Simulation summary

SG4 gives Se substituting for P in PdWP2 (P63/mmc) (1 in 16) a substitutional energy of 0.61 eV.
r2SCAN+rVV10 gives a Fe substitutional on Cu (Fe_Cu) in a sheet of Cu2CrS4 (1 in 8) (remark: doubtful) a substitutional energy of -0.84 eV.
hybrid DFT (HSE06) gives a Te substitutional on Al (Te_Al) in calcium titanate-type magnesium aluminum oxide (1 in 12) a substitutional energy of 10.52 eV.
r2SCAN+SOC predicts that a Ti substitutional on vanadium (Ti_V) in HfVGa (Imma) (1 in 12) (remark: doubtful: it includes the strain energy of another functional's geometry) has a substitutional energy of 0.02 eV.
DFT (r2SCAN) predicts that an Ag substitutional on Cu (Ag_Cu) (10-fold site) in Ir2Cu3Al5 (C2/m) (1 in 12) has a substitutional energy of 0.67 eV.
PET-OMAD-S+D3(BJ) (machine-learned potential) predicts that I substituting for Br in vacancy-ordered double perovskite Cs2TeBr6 (Fm-3m) (1 in 24) has a substitutional energy of 0.35 eV.
DFT-PBEsol predicts that a Fe substitutional on Co (Fe_Co) in Ti2MnRh2CoAl2 (P-4m2) (1 in 4) has a substitutional energy of 0.35 eV.
hybrid DFT (HSE06) gives a Na substitutional on Au (Na_Au) (next to 10 Au and 2 Sn) in ζ′-Au5Sn (1 in 20) a substitutional energy of -0.57 eV.
r2SCAN+rVV10 gives Pd substituting for Pb in beta-PbO (Pbcm) (1 in 16) a substitutional energy of 2.69 eV.
DFT (r2SCAN) predicts that a Sr substitutional on La (Sr_La) in La2FeZnO6 (R-3) (1 in 8) (remark: doubtful: the cells may differ in a second way, such as a distortion that only some of them made, so their differences needn't come from the stated change) has a substitutional energy of 2.16 eV.
hybrid DFT (HSE06) gives a Co substitutional on Pt (Co_Pt) in Y2PtSi3 (P6/mmm) (1 in 4) (remark: doubtful: it includes the strain energy of another functional's geometry) a substitutional energy of 2.26 eV.
r2SCAN+rVV10 gives a Bi substitutional on Mg (Bi_Mg) (site 3 of 3) in Mg3Cd3S5Se (Pm) (1 in 6) a substitutional energy of 4.33 eV.
PET-OMat-S (machine-learned potential) predicts that a Ga substitutional on Zn (Ga_Zn) in La2PdZn (P2_1/m) (1 in 8) has a substitutional energy of -0.48 eV.
TPSS predicts that a Si substitutional on P (Si_P) in B4N3P (Amm2) (1 in 8) (remark: doubtful: it includes the strain energy of another functional's geometry) has a substitutional energy of 2.47 eV.
r2SCAN+rVV10 gives Ga substituting for Al (next to 2 P and 2 Sb) in Al3PAsSb (C2221) (1 in 12) (remark: doubtful: it includes the strain energy of another functional's geometry) a substitutional energy of 0.26 eV.
DFT-PBEsol predicts that an Au substitutional on Cu (Au_Cu) in Nb4CuSi (P4/mcc) (1 in 4) has a substitutional energy of -0.05 eV.
N12 gives a Cl substitutional on S (Cl_S) (site 1 of 2) in Zn4S2SeTe (Pm) (under -2.4% of biaxial strain in the (001) plane ({10-10} on the underlying hexagonal axes), 1 in 8) (remark: doubtful: it includes the strain energy of another functional's geometry) a substitutional energy of 1.32 eV.
MACE-MPA-0 (machine-learned potential) predicts that an Au substitutional on Pt (Au_Pt) (next to 1 Al, 7 Pt and 4 Zn) in Pt5Zn2Al (Pbam) (1 in 20) has a substitutional energy of 0.47 eV.
hybrid DFT (HSE06) predicts that a W substitutional on Ta (W_Ta) in beta-ditantalum nitride (1 in 18) has a substitutional energy of 1.53 eV.
DFT-PBEsol predicts that Sb substituting for As (4-fold site) in Ca2TiRh4As3 (P-4m2) (1 in 9) has a substitutional energy of 0.38 eV.
r2SCAN+SOC gives a Hf substitutional on Zr (Hf_Zr) in ZrIrPt2 (P4/mmm) (1 in 8) a substitutional energy of -0.16 eV.
DFT (r2SCAN) predicts that Pd substituting for Ni in W2RuNi (P4/mmm) (1 in 8) has a substitutional energy of 0.19 eV.
DFT-PBEsol predicts that an Au substitutional on Sc (Au_Sc) (site 1 of 2) in scandium sesquisulfide (Fddd) (1 in 16) has a substitutional energy of 6.09 eV.
DFT-PBEsol gives an As substitutional on Si (As_Si) in Ta4SiSe8 (F-43m) (1 in 4) a substitutional energy of 0.14 eV.
DFT-PBEsol gives an Al substitutional on Zn (Al_Zn) (site 2 of 4) in Hf3VZn8 (Cm) (1 in 24) a substitutional energy of -0.39 eV.
DFT (r2SCAN) predicts that a S substitutional on O (S_O) (next to 1 Ge) in Ba2MgGe2O7 (P-42_1m) (1 in 14) has a substitutional energy of 2.43 eV.
mBEEF predicts that a Hf substitutional on Ca (Hf_Ca) (next to 3 Ca, 1 Mg and 12 Pd) in Ca3MgPd8 (R3m) (1 in 12) (remark: doubtful: it includes the strain energy of another functional's geometry) has a substitutional energy of 0.79 eV.
SevenNet-l3i5 (machine-learned potential) gives a Cd substitutional on Pd (Cd_Pd) in PtPd6Ag (Fm-3m) (1 in 24) a substitutional energy of -0.90 eV.
DFT (r2SCAN) predicts that Cu substituting for Mn in CsLiMnTe2 (I-4m2) (1 in 5) (remark: not the ground state) has a substitutional energy of 1.57 eV.
r2SCAN+SOC gives Ge substituting for In (8-fold site) in IrIn3 (P42/mnm) (1 in 24) (remark: doubtful: it includes the strain energy of another functional's geometry) a substitutional energy of 0.93 eV.
PET-OMAD-S (machine-learned potential) predicts that Sb substituting for Ir (site 1 of 2) in Ir2Si (Pnma) (1 in 16) has a substitutional energy of 2.06 eV.
DFT (r2SCAN) predicts that a W substitutional on Ti (W_Ti) in TiRhAs (P31m) (1 in 9) has a substitutional energy of 2.71 eV.